In3N7Sc4 in Immm, no. 71, point defect V_Sc⁰ (site 2 of 2), 28-atom cell by HSE06 => computed maximum gap around the Fermi energy 1.525 eV, computed E_LUMO − E_HOMO 0.000 eV, total magnetization of the cell 3 μB, maximum site-projected spin moment 0.498 μB
CsCuS4 in P2_12_12_1, no. 19, point defect Se_S (next to 1 Cu and 1 S), 1 in 32 by r²SCAN => computed maximum gap around the Fermi energy 1.880 eV, computed E_LUMO − E_HOMO 1.880 eV
Ga2In6O8Pt in Fm-3m, no. 225, point defect Co_In, 1 in 12 by HSE06 => computed maximum gap around the Fermi energy 0.438 eV, computed E_LUMO − E_HOMO 0.438 eV, total magnetization of the cell 4 μB, maximum site-projected spin moment 2.835 μB
Al3As2Ga3P4 in P-4m2, no. 115, point defect Cu_i⁰, 24-atom cell by AM05 => computed maximum gap around the Fermi energy 0.507 eV, computed E_LUMO − E_HOMO 0.000 eV
GaInO3 II, point defect H_O (3-fold site), 1 in 18 by r²SCAN => computed maximum gap around the Fermi energy 2.649 eV, computed E_LUMO − E_HOMO 0.000 eV [experiment: undoped GaInO3 (β-Ga2O3 type, C2/m): band gap 3.3 eV (approximate)]
ordered YSc0.5In0.5N2 in Pmm2, no. 25 by M05-2X => computed maximum gap around the Fermi energy 4.593 eV, computed E_LUMO − E_HOMO 4.593 eV
NaBi2TaO6 in R3, neutral O vacancy (2-fold site), 40-atom cell by GGA-PBEsol (remark: doubtful) => computed maximum gap around the Fermi energy 1.308 eV
Ag3NO3Se in R3c by DD-r²SCANH => computed maximum gap around the Fermi energy 2.362 eV, computed E_LUMO − E_HOMO 2.362 eV